Computed values

At the transition-state theory with Eckart tunneling on ωB97M-V//ωB97X-D3(BJ) level, AlF3 + SiH4 → Al(SiH3)F2 + HF (silylation, gas phase) (remark: not checked against measurements) shows a common logarithm of the limiting high-pressure reaction probability per collision at 100 °C of -25.8, a common logarithm of the limiting high-pressure reaction probability per collision at 200 °C of -20.9, a common logarithm of the limiting high-pressure reaction probability per collision at 300 °C of -17.7 and a common logarithm of the limiting high-pressure reaction probability per collision at 400 °C of -15.4.
According to r2SCAN+rVV10, AlEt3 adsorbed on α-cristobalite SiO2(101) with 4.9 single silanols per nm² (coverage 0.61 per nm², intact) has a shortest interfacial Al-O bond, adsorbate Al to substrate O of 2.00 Å and a maximum adsorption-induced Al–C bond length change of 0.033 Å.
At the r2SCAN+rVV10 level, boron-doped wurtzite Al0.75Sc0.25N (2.08% of cation sites) (stress-free, one quasi-random Al35Sc12BN48 cell) shows a mean net Bader charge of Al of 2.50 e, a mean net Bader charge of Sc of 1.88 e, a mean net Bader charge of B of 2.18 e and a mean net Bader charge of N of -2.33 e.
At the DFT-LDA level, a SrTiO3/CaTiO3 superlattice (perovskite structure, (111) orientation) (1 and 3 cation planes in turn, stress-free, space group P21, pseudocubic axes a ≤ b ≤ c, single domain at 0 K and fixed strain) (remark: the same calculation in r2SCAN+rVV10 missed its lab check; functionals disagree on how polar it is; the cell is polar, so this may be a frozen ferroelectric's response; omits the quantum motion that keeps real SrTiO3 non-polar) shows an avg. static dielectric constant κ of 198, a static permittivity ε_⊥ perpendicular to the layers of 206, a static k-value in the a direction of 193, a static ε_r along b of 201 and a static permittivity parallel to the c axis of 201.
According to RPA+rSE@PBEsol//r2SCAN+rVV10, HCl/aminated m-HfO2(001) (3.8 μ-NH2 and 3.8 μ-OH per nm²) (coverage 0.95 per nm², intact) (remark: not checked against measurements; the surface is metastable, as it has a lower form; at best metastable, as a reacted form is lower in r2SCAN+rVV10) has a ΔE_ads (negative means binding) of -0.26 eV.
According to HSE06 + Boltzmann transport with a constant relaxation time, Sr2Pd2Al (Fdd2, orthorhombic) (r2SCAN structure, axes c < a < b) (remark: the same calculation in r2SCAN missed its lab check on Hall coefficients for a constant mean free path; the mean Hall coefficient's sign depends on the scattering that is assumed) has an ordinary Hall coefficient R_0 at 295 K in a weak field parallel to a (negative for electron-like carriers) of -10.7 ×10⁻¹⁰ m³/C, an ordinary Hall coefficient for B ∥ b and ω_cτ ≪ 1 at 295 K (R_H < 0 for electrons) of -3.98 ×10⁻¹⁰ m³/C, an initial slope dρ_H/dB of the ordinary Hall resistivity at 295 K for B ∥ c (negative if electron-like) of -16.0 ×10⁻¹⁰ m³/C and an orientationally averaged weak-field ordinary Hall coefficient at 295 K of -10.2 ×10⁻¹⁰ m³/C.
At the r2SCAN+rVV10 level, a free-standing (111) film of 5 cation layers cut from polar orthorhombic (Pca21) ZrO2 (polar axis c, with 1 × (OH⁻ added on the positive face and H⁺ added on the negative face) per 46 Å² cell) (remark: not checked against measurements) shows an avg. cation Bader charge, cation layer no. 1 from positive polar face of 2.65 e, an avg. cation Bader charge, cation layer no. 2 from positive polar face of 2.68 e, an avg. cation Bader charge, cation layer no. 3 from positive polar face of 2.68 e, an avg. cation Bader charge, cation layer no. 4 from positive polar face of 2.68 e and an avg. cation Bader charge, cation layer no. 5 from positive polar face of 2.65 e.
According to r²SCAN, cleavage through a sheet of Hf on Al sites in the (111) plane of Al (Fm-3m, cubic) (3.63 Hf per nm² or 1 per 4 primitive cells of the plane, neutral cell, cut between atomic planes 2.30 Å apart, with Hf on the relaxed surface after cleaving) has a Hf Bader charge of 0.72 e, a shortest Hf-Al interatomic distance of 2.805 Å and a z(Hf) − z(topmost host atom) of -0.26 Å.
At the ωB97X-D3(BJ) level, the gas-phase oxidative addition Rh(C2H4)2(acac) + H2O → RhH(C2H4)2(acac)(OH) (acac: acetylacetonate) shows an O–H distance in the product (broken bond) of 2.46 Å, an O–H Mayer bond order in the product (broken bond) of 0.00, a new Rh–O bond length in the product of 1.97 Å, a MBO of the newly formed Rh–O bond in the product of 0.91, a new Rh–H bond length in the product of 1.50 Å and a MBO of the newly formed Rh–H bond in the product of 0.87.
At the harmonic free energies on RPBE//rev-vdW-DF2 level, an adsorbed layer of atomic hydrogen on NiSi(010) (Ni/Si-terminated, cell axes b < a < c) (1.16 nm² cell) (remark: not checked against measurements; rough, and ignores reactions) shows a steady coverage at thermodynamic equilibrium under 10 Pa H2 at 200 °C of 0.0 per nm², a steady coverage at thermodynamic equilibrium under 10 Pa H2 at 300 °C of 0.0 per nm² and a steady coverage at thermodynamic equilibrium under 10 Pa H2 at 400 °C of 0.0 per nm².
According to r2SCAN ΔSCF, a metal with a share of the trapped electrons at an O vacancy holding one H (charge -1; with two electrons trapped on metals) in amorphous In-Ga mixed oxide with a molar In-to-Ga ratio of 1:2 (remark: not checked against measurements; a learned potential made the glass; without the cell's charged background, about 0.2 eV higher per unit of positive charge; some sites may ionize in a larger cell; most sites are probably less stable than at charge +1) has an In 3d XPS binding-energy shift from the element's average in the defect-free film (mean over 8 In-occupied sites) of -0.46 eV, a minimum In 3d core-level shift (CLS) across 8 In sites, referenced to the mean In binding energy in the defect-free film of -0.98 eV and an In 3d core-level shift (CLS) from the mean In 3d BE of the defect-free film, maximum across the 8 sites that are In of 0.08 eV.
According to HSE06 on r2SCAN geometries, GaAs (F-43m) with O on 3.12% of the As sites (6.9×10²⁰ cm⁻³) (periodic array of neutral dopants, at the undoped r2SCAN lattice, no spin-orbit coupling) (remark: not checked against measurements; its carriers are neither clearly free nor bound) has a calculated mean height above the valence band edge of the impurity band in the forbidden gap of 1.09 eV, a calculated onset of the in-gap impurity band (VBM set to zero) of 0.35 eV, a calculated upper edge of the in-gap impurity band relative to the VBM of 1.20 eV, a degree of filling of the impurity band in the forbidden gap of 50 %, a percentage oxygen character of the dopant-induced band in the gap of 7 % and a contribution of the atoms neighboring O to the in-gap impurity band of 33 %.
According to detailed balance with unit sticking on optB88-vdW//rev-vdW-DF2, TaF3 on Al-terminated Al3Ta(110) (remark: the same calculation in rev-vdW-DF2 missed its lab check on binding energies) has a desorption rate constant at 200 °C, log10(k/s⁻¹) of -17.8, a desorption rate constant at 300 °C, log10(k/s⁻¹) of -11.7 and a desorption rate constant at 400 °C, log10(k/s⁻¹) of -7.4.
According to RPBE//r2SCAN+rVV10, the etch step (*Si)3SiH + CF2(g) → (*Si)2SiH-CF2-*Si (CF2 inserting into the Si-Si back bond) on Si(111) with every top Si atom bearing a single H (1.15 nm² cell) (remark: r2SCAN+rVV10 missed its lab check on barriers) has a reaction barrier with respect to the adsorbed reactant of 0.80 eV, a saddle-point energy relative to the separated reactants of 0.91 eV, a reverse activation barrier, E_a,rev of 1.26 eV and an overall barrier (largest rise from any state to a later one) of 0.91 eV.
At the RPBE//r2SCAN+rVV10 level, the reaction SiH3Cl(g) → SiH2Cl* + H* (dissociative adsorption; SiH2Cl goes to the Ge atom and H to the Si atom) at neighbouring atoms of two dimers in one row (bare Si and bare Ge) on unpassivated, adsorbate-free Si(001) surface, 2×1 (2.36 nm² cell) (remark: not checked against measurements; a state with two lone dangling bonds may have a lower, spin-polarized form) shows a product energy referenced to the separated reactants of -0.95 eV.
At the transition-state theory on r2SCAN+rVV10 level, bis(dimethylamino)dimethylsilane adsorbed on non-crystalline TiO2 with 4.1 surface OH groups per square nanometer (1.46 nm² cell) (remark: not checked against measurements; one patch of a glass that a learned potential made) shows a k_B T² d ln k_des/dT for molecular desorption at 250 °C of 1.22 eV, a log₁₀ of the Arrhenius prefactor for desorption of the intact molecule, in s⁻¹, at 250 °C of 20.7, a log10 of the rate constant for non-dissociative desorption in s⁻¹ at 150 °C of 6.1, a log10 of the rate constant for non-dissociative desorption in s⁻¹ at 250 °C of 8.9, a log10 of the rate constant for non-dissociative desorption in s⁻¹ at 350 °C of 10.8 and a log10 of the rate constant for non-dissociative desorption in s⁻¹ at 450 °C of 12.1.
According to harmonic transition-state theory on r2SCAN+rVV10//rev-vdW-DF2, the reaction CH2NH* → CH2* + NH* on Al/Ni-terminated NiAl(110) (remark: the same calculation in rev-vdW-DF2 missed its lab check on barriers) has a log₁₀ of the forward rate constant k_f (s⁻¹) at 200 °C of 4.0, a log₁₀ of the forward rate constant k_f (s⁻¹) at 300 °C of 5.7, a log₁₀ of the forward rate constant k_f (s⁻¹) at 400 °C of 6.9, a lg(k_rev/s⁻¹) at 300 °C, site-normalised, unit coverages of 2.4 and a log10 of the reaction probability per gas-surface collision at 300 °C of -0.7.
At the r2SCAN+rVV10//rev-vdW-DF2 level, SiH3I(ads) → SiH3(ads) + I(ads) on Ti5Si3(0001) with mixed Si/Ti termination (remark: not checked against measurements; run without spin, with rev-vdW-DF2's change with spin added; the program warned about an electronic state; an adsorbate has partly split) shows a surface reaction energy ΔE, each adsorbate in its own cell of -1.61 eV.
At the r2SCAN+rVV10 level, one Pd atom on a free-standing 1H-MoS2 sheet with an isolated Mo vacancy (remark: this method missed its lab check) shows an E_ads at the most favorable site, referenced to the isolated atom, positive for binding of 6.82 eV, a penetration transition-state energy vs. free atom of -6.28 eV, a most favorable site energy measured from bulk palladium of -2.38 eV, an energy relative to bulk Pd at the transition state for passing through of -1.84 eV, an energy relative to an adatom on the pristine sheet at its deepest site of -4.17 eV and an energy of the penetration transition state referenced to the adatom on the pristine sheet of -3.63 eV.
According to rev-vdW-DF2//r2SCAN+rVV10, the reaction RuO4 → RuO3* + O* at a full inhibitor layer of CF3COOH (bound by CF3COOH → C2O2F3* + ½ H2; 6.3 per nm²) on Ru(0001) (clean surface) (1.57 nm² cell) (remark: not checked against measurements; the inhibitors move aside, over an unknown barrier; the top may be a constrained point on the way into the layer) has a ΔE‡ relative to the separated reactants of 2.94 eV and an inhibitor-induced shift in transition-state energy (inhibited minus uninhibited surface, each at its best site) of 7.48 eV.
At the HSE level, a bismuth dopant on a gallium site in ZnInGaO4 (R3m, rhombohedral) (remark: spin-orbit coupling matters here, and is left out; the host's gap may be too narrow) shows a (2+/+) double donor level above the valence band of 1.21 eV, a (2+/+) double donor level below the conduction band of 1.83 eV, a (+/0) donor level above the valence band of 1.54 eV and a (+/0) donor level below the conduction band of 1.49 eV.
According to GGA-PBEsol, the coincidence interface of IrAl(110) with Ta-terminated WC-type TaN(0001) (matched at 9:16 surface cells, rotated by 5.9°, TaN strained by -0.4% and -4.2%) (remark: not checked against measurements; an idealized interface; the partner is strained, as a thick film wouldn't be) has a W_sep for cleavage within the IrAl, interfacial IrAl layer left on the interface of 4.01 J m⁻².
At the B2GP-PLYP-D3(BJ)//ωB97X-D3(BJ) level, the gas-phase dissociative electron attachment e⁻ + AlMe2(CH2SiMe3) → AlMe2 + CH2SiMe3⁻ (remark: not checked against measurements) shows a minimum energy thermochemically required for the reaction at 0 K of 2.77 eV.
According to ωB97X-D3(BJ), gaseous Ni(NMe2)2 (name: bis(dimethylamido)nickel) (remark: a ground state's spin is unsure) has a Ni–N distance (center to ligand) of 1.791 Å and a N–Ni–N valence angle of 180 degrees.